Simulation summary

crystal; system; theory; remark; result
complex of one oxygen vacancy and 2 hydrogen atoms near the interface of amorphous SiO2 with the β-Ga2O3(-201) substrate; 1.0 Å inside β-phase Ga2O3 from interface #1; r2SCAN meta-GGA; "one site in one model; a metastable level in HSE06; the passivant doesn't stay bonded at the defect; the defect moves or rebonds away from this site; a nearby site is lower; a lower state of another sort isn't counted; includes a wider rearrangement of the stack; its depth differs with its charge; the same calculation in HSE06 missed its lab check"; transition level above valence band of β-Ga2O3 (+4/+3) 1.44 eV
Sn on Ga's site with added H near the interface of amorphous Al2O3 on β-Ga2O3(-201); 0.5 Å inside β-phase Ga2O3 from interface #1; TASK; "one site in one model; a metastable level in HSE06; the same calculation in HSE06 missed its lab check"; transition level above valence band of β-Ga2O3 (+2/+1) 3.87 eV